DFT results

tetragonal P42/nmc HfO2 (100) film sandwiched between Pt(110) electrodes under short-circuit conditions, film of 8 cation layers held to the polar phase's cell, pseudocubic indexing, 4-fold axis in-plane and aligned with the polar phase's long axis, face-centred cubic Pt in-plane strained to the film, abrupt, single domain | PBEsol with a finer k-mesh on r2SCAN+rVV10 geometries (remark: not checked against measurements; the electrode is strained by up to 6.2%; the film didn't stay uniform, so its phase and any polarization are only the starting ones; an electrode reconstructed; an electrode reconstructed in the reference capacitor) | change in the capacitor's total energy on going from the polar film to this phase: 54 meV per formula unit
HfZrO4 (space group #7), Mg-Ta pair (Mg(Hf)–Ta(Hf)), polar orthorhombic phase, Hf and Zr in alternate (001) planes, charge -2, spin 1/2, about C1 symmetry, nucleus: Hf with 7 O at 2.04 to 2.27 Å, 3.8 Å from the atom with the most spin | DD-PBE0 on HSE06 geometries | ∫(ρ↑ − ρ↓) dV over the atom's Voronoi cell: 0.005 electrons
bare (101) surface of anatase TiO2, reaction ZnEt* → Zn* + Et* (further dissociation; following ZnEt2 → ZnEt* + Et*; the grafted Zn is bonded to two O of the surface), A = 1.16 nm² per surface cell | rev-vdW-DF2//r2SCAN+rVV10 (remark: not checked against measurements) | reaction energy ΔE: 1.47 eV | ΔEr to the product at the lowest-energy site found: 1.37 eV
beta-Ga2O3 (space group #12), Li-H pair (Li(Ga)–H(i)), charge +1, spin 1, on the Ga site with 4 O at a mean 1.84 Å, about Cs symmetry, nucleus: Ga with 4 O at 1.82 to 1.89 Å, 1.89 Å from the atom with the most spin, mean of 2 alike | r2SCAN on HSE06 geometries (remark: the sign means little, as η is near 1) | ⁶⁹Ga quadrupole coupling constant: 20.7 MHz
layered hexagonal AlN co-doped with 8.33 cat% Li and 16.7 cat% Ti, held flat, 0 GPa, Al36Ti8Li4N48 quasirandom supercell, single configuration | DFT-r2SCAN (remark: not checked against measurements) | ΔE relative to wurtzite: 85.2 meV per formula unit
a-InGaZnO (In:Ga:Zn = 2:3:1), Zn atom (bonded to 4 O; 2.84 Å from the defect) at interstitial H (charge -1; as a hydroxyl; nearest metals Ga at 2.4 Å, Ga at 2.8 Å, Zn at 2.8 Å, In at 2.9 Å and In at 3.1 Å) | LAK on r2SCAN geometries (remark: such values missed their lab check; a learned potential made the glass; it may ionize in a larger cell; metals trap two of the electrons, and in HSE06 such forms are almost never as stable as charge +1; includes a lasting rearrangement of the glass) | C_Q (e²qQ/h) of ⁶⁷Zn: 18.0 MHz
Si-site B complexed with H in the vicinity of the Si(001)–Si3N4 interface, in the silicon, 3.8 Å away from interface 1 | HISS (remark: one site in one model; not checked against measurements) | passivation reaction energy referenced to molecular H2 (EF at Si mid-gap, negative = exothermic): -0.17 eV
hexagonal WC (space group #187), WC prototype, [10-10] compression, all other stresses zero | DFT-PBEsol (remark: past the first instability in r2SCAN) | true stress in compression at 16% strain: 103.0 GPa | true stress in compression at 16.5% strain: 101.8 GPa | true stress in compression at 17% strain: 99.9 GPa | true stress in compression at 18% strain: 85.7 GPa
amorphous In-Ga-Zn oxide (In:Ga:Zn = 3:2:1), O atom (bonded to 1 In, 1 Ga and 1 Zn; 3.52 Å from the defect) at an O vacancy holding one H (charge +1; as H on metal; the missing O was bonded to 3 In; nearest metals In at 2.0 Å, In at 2.5 Å, In at 3.2 Å, In at 3.3 Å and Ga at 3.5 Å) | LAK on r2SCAN geometries (remark: such values missed their lab check; a learned potential made the glass) | nuclear quadrupole coupling constant C_Q of ¹⁷O: 4.57 MHz
180° polarization domain wall on (11-20) in wurtzite-structure Al0.750Lu0.250N, armchair IDB, one random alloy configuration, 240 sites | HSE06 on r2SCAN+rVV10 geometries (remark: not checked against measurements) | domain-wall energy: 250 mJ/m² | mean areal energy barrier for flat-wall motion over one step: 195 mJ/m²
SiO2(101) (α-cristobalite, 4.9 single silanols/nm²), band of the C-C stretch of CH2 bonded to two C (mixed with the bend of CH bonded to two C and Ru; one mode per cell) at the reacting site after the step Ru(chd)(CO)3 → Ru(chd)(CO)2* + CO (chd = 1,3-cyclohexadiene), in-plane cell area of 1.6 nm² | rev-vdW-DF2 (remark: such values missed their lab check in r2SCAN+rVV10; the product may have lower forms) | harmonic frequency ω: 834 1/cm
Al(C2H5)3(a) → Al(C2H5)2(a) + C2H5(a) on Al-terminated Al3Ti(110) with 2.9 adsorbed CH3CH(CH3)O per nm², in-plane cell area 1.4 nm² | harmonic transition-state theory on optB88-vdW//rev-vdW-DF2 (remark: the same calculation in rev-vdW-DF2 missed its lab check on clean surfaces' barriers; the layer rearranges into a lower form than its reference; any barrier to entering the layer is left out; may be too fast, as any rise to the separated fragments isn't counted) | log₁₀ of the reaction probability per gas-surface collision at 300 °C, without blocking by the layer: -0.8
free-standing (001) slab of tetragonal (P42/nmc) HfO2 with 6 cation layers, hkl in the 3.6 × 3.6 × 5.2 Å cell setting, 1 HCl/25 Å² adsorbed on each face | r2SCAN+rVV10 (remark: not checked against measurements; the film left that phase as it relaxed, and what it became depends on the search) | mean Cl–cation distance for Cl atoms bonded to 1 cation at the surface: 2.44 Å | Bader charge averaged over surface Cl atoms with 1 cation–Cl bond: -0.68 e | avg. bond length of surface O (CN = 2): 1.96 Å | average Bader charge of 2-fold coordinated surface O: -1.25 e | avg. bond length of surface O (CN = 3): 2.04 Å | average Bader charge of 3-fold coordinated surface O: -1.28 e
As-terminated In0.5Ga0.5As(001) capped with Al2O3, As atom (bonded to 1 As at 2.47 Å, 1 Ga at 2.51 Å and 2 In at 2.65 to 2.68 Å; bonded to the added As; 6.8 Å into the In0.5Ga0.5As from the interface) at As on Ga's site with added H (charge +1; 8.8 Å into the In0.5Ga0.5As from the interface) in a stack | DFT-HSE06 (remark: one small model of the interface; the alloy is an ordered stand-in) | net charge on As from ground-state IAO population analysis: -0.10 e
hydroxylated Al2O3(0001) of the α phase, with 15.3 bridging OH groups per nm², reaction O-AlMe(OiPr)* + N2O → O-Al(OMe)(OiPr)* + N2 (oxidant's insertion; following O-H* + AlMe2(OiPr) → O-AlMe(OiPr)* + CH4; the grafted Al is bonded to one O and one OH of the surface), in-plane supercell area of 1.37 nm² | r2SCAN+rVV10 | E_HOMO (slab, vs. vacuum, before reaction): -5.76 eV | vacuum-referenced LUMO level of the slab prior to the reaction: -0.89 eV | change in the supercell dipole moment along the outward surface normal from the pre-reaction surface to the TS: -0.03 e Å
m-ZrO2, Cl-F pair (Cl(O)–F(O)), charge +1, spin 1/2, on the O site with 3 Zr at a mean 2.09 Å and the O site with 3 Zr at a mean 2.09 Å, about C1 symmetry, nucleus: Zr with 7 O at 2.05 to 2.26 Å, 3.23 Å from the atom with the most spin | DFT-HSE06 (remark: hardly checked against measurements for such a metal; much of the isotropic part may be the PAW potential's error; the isotropic part is numerically unsure by about 3 MHz; the orbital term is left out, and may be large; the isotropic part lacks core polarization) | isotropic hyperfine parameter a for zirconium-91: 4.72 MHz
SiMe3Cl adsorbed on bare rutile GeO2(110), coverage 0.93 per nm², intact | r2SCAN+rVV10 (remark: at best metastable, as a reacted form is lower in r2SCAN+rVV10) | Q_Bader(adsorbate), net: 0.13 e | adsorption-induced vacuum level shift: -1.31 eV
bare Cu(111), reaction Ta(NMe2)5 → Ta(NMe2)4* + NMe2* (dissociative adsorption), 0.88 nm² cell | transition-state theory on rev-vdW-DF2//r2SCAN+rVV10 (remark: r2SCAN+rVV10 missed its lab check on barriers; crowded by its periodic images) | log10 of the rate constant in s⁻¹ from the adsorbed state at 100 °C: -5.5 | log10 of the rate constant in s⁻¹ from the adsorbed state at 200 °C: -1.6 | log10 of the rate constant in s⁻¹ from the adsorbed state at 300 °C: 1.0 | log10 of the rate constant in s⁻¹ from the adsorbed state at 400 °C: 2.8
interstitial Mn atom in amorphous hydrogenated silicon carbonitride, a-SiCN:H, containing 39 at.% H, charge state 0, averaged over cells | r2SCAN+rVV10 on r2SCAN geometries (remark: not checked against measurements; the glass is a bond-switching model; a lower path may be missing) | overall barrier to travel 10 Å from the most stable position: 2.73 eV
tetragonal Ti2CN (space group #141), Cr diffusion via vacancies, ordered alloy, substitutional on the Ti site, paired with a Ti vacancy | optB86b-vdW on r2SCAN geometries | m_Cr at the TS: 0.63 Bohr magnetons
substitutional Sb at the Ge dangling-bond position (2 Ge + 1 O back bonds) near HfO2/Ge(001), at a depth of 0.3 Å in Ge, measured from interface 2 between its lower (001) face and HfO2 | DFT-HSE06 (remark: one site in one model; not checked against measurements) | passivation reaction energy (negative if exothermic) exchanging atoms with rhombohedral Sb and Ge (Fermi level at mid-gap of Ge): -0.39 eV
*CH3OH → *CH3 + *OH on the Al-terminated (10-11) facet of Ni2Al3 | r2SCAN+rVV10//rev-vdW-DF2 (remark: not checked against measurements) | reaction energy with each species adsorbed separately: -2.39 eV
SiC (space group F-43m), under a constant hydrostatic pressure of 8 GPa, in tension along [100], other stresses relaxed, stress and strain counted from the hydrostatic state | HSE06 on r2SCAN geometries (remark: not checked against measurements) | ideal tensile strength estimated at the r2SCAN peak strain: 118.1 GPa
β-Si3N4(0001) surface terminated with 6.0 F and 6.0 NH per nm², etch step (*N)2(*NH)SiF + Cl(g) → (*N)2SiClF + *NH• (Cl• breaking the Si-N back bond (to *NH), from the Si side), surface area of 1.50 nm² per cell | HSE06-D3(BJ)//r2SCAN+rVV10 (remark: this method missed its lab check on barriers; a higher saddle may lie on the way; a lower path may exist; any barrier to the etchant's arrival is left out; other bonds change too; semilocal DFT tends to lower or remove radicals' barriers; the saddle covers only a later part of the step; the saddle covers only part of the step; the saddle may be that of another motion) | reverse barrier: 0.50 eV